Simulation summary

Task: estimate the r2SCAN+rVV10//rev-vdW-DF2 result for CH3NCH on the Si-terminated IrSi(011) surface (axes b < a < c) (remark: the same calculation in rev-vdW-DF2 missed its lab check).
Answer: formation energy taking CH4(g), NH3(g) and H2(g) as reference states 1.61 eV

Q: What does r2SCAN + harmonic transition-state theory give for near-interfacial V_O in an amorphous HfO2/In3GaZn2O8 bilayer, both layers amorphous (6.3 Å into the amorphous In3GaZn2O8 from interface 2, total charge +2, reaction: H in the O vacancy + H on a nearby anion → the vacancy + H2) (remark: one path at one site in one model; only H's modes are counted, with one too many at the saddle; no tunnelling; not checked against measurements)?
A: The kH/kD for the forward reaction at 125 °C is 1.9 and the kH/kD for the forward reaction at 400 °C is 1.3.